Computed values

Formula & Space group & System & Theory & Nearest-neighbor distance averaged over all atoms [Å] & z$_{max}$ − z$_{min}$ of the slab's atomic positions [Å] & Minimum atomic pair distance r$_{min}$ [Å] \\
\hline
mitrofanovite Pt3Te4 & R-3m & (10-11) surface, 3.4 Å film & DFT (PBE) & 2.589 & 1.648 & 2.558 \\
InGa2As3 & I-4m2 & (100) surface, 4.2 Å film & DFT (PBE) & 2.478 & 3.611 & 2.436 \\
tetragonal HfCoNiSi$_2$ & I$\bar{4}$m2 & (1 0 0) surface plane, film thickness 3.7 Å & DFT (PBE) & 2.261 & 3.002 & 2.209 \\
PbSb2O6-type CaSb2O6 & P-31m & (11-20) surface, 5.3 Å film & r2SCAN meta-GGA & 1.951 & 4.454 & 1.841 \\